Calculated properties

Compound & Symmetry & Functional & Remark & Result \\
\hline
tetragonal NbIr4Al5 & P4/mmm, no. 123 & DFT (r2SCAN) & metallic, and in good metals electrons carry most of the heat & K/G 1.77; longitudinal sound velocity 5.74 km/s; shear sound velocity 3.26 km/s; mean sound speed 3.62 km/s; θ_D 447 K; minimum lattice thermal conductivity 1.2 W/m-K \\
Ba4Ir & Fdd2 & DFT (r2SCAN) & - & enthalpy of formation -0.20 eV per atom \\
orthorhombic PdTe2Se4 & Cmmm, no. 65 & r2SCAN+rVV10 & - & enthalpy of formation -0.04 eV per atom \\
Y5SnTe5 & C2/m & r2SCAN+rVV10 & - & enthalpy of formation -1.56 eV per atom \\
rhombohedral Rb2NaYbF6 & R-3, no. 148 & DFT (r2SCAN) & - & zz component of the Rb electric-field-gradient tensor in its principal axis system 0.27 ×10²¹ V/m²; asymmetry parameter η of the Rb EFG tensor 0.01; Rb NQCC (absolute value) 0.877 MHz; highest zero-field quadrupole resonance frequency of the Rb nuclei 0.438 MHz; zz component of the Na electric-field-gradient tensor in its principal axis system 0.022 ×10²¹ V/m²; asymmetry parameter η of the Na EFG tensor 0.03 \\
tetragonal Mg3Si2 & P4/mbm, no. 127 & DFT (r2SCAN) & - & Si 3p orbital occupancy per atom 3.9; centroid of the occupied Si 3p PDOS (E_F = 0) -3.24 eV \\
orthorhombic LaMnSi2 & Cmcm, no. 63 & DFT (r2SCAN) & - & average La Bader charge 1.44 e; average Mn Bader charge 0.37 e; average Si Bader charge -0.91 e \\
Er3Pt & Pnma & DFT (r2SCAN) & - & Drude plasma frequency 1.96 eV; rms band velocity at the Fermi level 2.07 ×10⁵ m/s; ρ_0 × λ 28.9 ×10⁻¹⁶ Ω m²; smallest principal plasma frequency 1.90 eV; ω_p,max 2.04 eV; ρλ along the most favorable axis 25.2 ×10⁻¹⁶ Ω m² \\
rhombohedral SrAg4Br8 & R-3m, no. 166 & hybrid DFT (HSE06) & - & max. abs. magnetic moment per Br atom (within atomic spheres) 0.33 Bohr magnetons; max. abs. magnetic moment per Ag atom (within atomic spheres) 0.21 Bohr magnetons \\
cubic Cs2NaCrCl6 & Fm-3m, no. 225 & r2SCAN+U+rVV10 & - & Cs 5p orbital occupancy per atom 6.0; barycentre of the filled part of the Cs 5p band referenced to the valence band edge E_v -5.73 eV; Cr 3d orbital occupancy per atom 4.4; barycentre of the filled part of the Cr 3d band referenced to the valence band edge E_v -1.85 eV; Cl 3p orbital occupancy per atom 5.6; barycentre of the filled part of the Cl 3p band referenced to the valence band edge E_v -1.33 eV \\
olivine-type NaEuGeO4 & - & r2SCAN shifted to the HSE06 gap & - & RI at 589 nm (along a) 1.79; index of refraction for b-polarized light (589 nm) 1.75; c-axis refractive index at 589 nm 1.73 \\
orthorhombic NaLiGd2F8 & Cmcm, no. 63 & DFT (r2SCAN) & - & net spin moment 0.00 Bohr magnetons per atom \\